Calculated properties

Within hybrid DFT (HSE06), SnPtS (space group P2_13) is found to have a net magnetic moment of 0.00 μB/atom. Al3Fe4 (space group C2/m) was studied in DFT (r2SCAN), where its volume equals 12.5 Å³/atom. Within AFQMC on cohesion (with the RPA's size correction), AuBaO2 (space group C2/m) is found to have a cohesive energy by AFQMC of 4.326 eV per atom and a share of the cohesive energy that comes from correlation of 53 %. Al2C3N6 (space group R-3c) was studied in hybrid DFT (HSE06), where its calculated least direct gap equals 4.21 eV. CaNaCl3 (space group R-3) was studied in r²SCAN+rVV10, where its formation energy equals -2.53 eV/atom. Within G0W0@r²SCAN, La2O2Te (space group I4/mmm) is found to have a calculated excess of the least direct gap over the band gap by G0W0, before the exciton of 0.59 eV. MgAgSb (space group F-43m) was studied in DFT (r2SCAN), where its relative energy of the ZrBeSi-type form equals 190 meV per atom. Within DFT (r2SCAN), MgAu2SnS4 (space group P-42m) is found to have a volume of 23.4 Å³/atom. Within DFT (r2SCAN), Mo4N3 (space group Imm2) is found to have a volume of 10.8 Å³/atom. KAl3Si3O12H2 (space group Cc) was studied in DFT (r2SCAN), where its net magnetic moment equals 0.00 μB/atom. Within DFT (r2SCAN), Ga5CoDy (space group P4/mmm) is found to have a formation energy of -0.46 eV/atom. Pt2CoTi (space group P4/mmm) was studied in DFT (r2SCAN), where its volume equals 14.0 Å³/atom. Mn2LuSi2 (space group I4/mmm) was studied in DFT (r2SCAN), where its bulk modulus equals 134 GPa. Within r²SCAN+D4, the (12-2) face of phosphorus pentasulfide (space group P-1) is found to have a surface energy of 0.11 J/m2. Within r²SCAN+U, Ni2HfO4 (space group Fd-3m) is found to have a density of 7.59 g/cm³ and an energy above competing phases of 130 meV/atom. Within DFT (r2SCAN), TiNi4GeO8 (space group F-43m) is found to have a volume of 10.1 Å³/atom.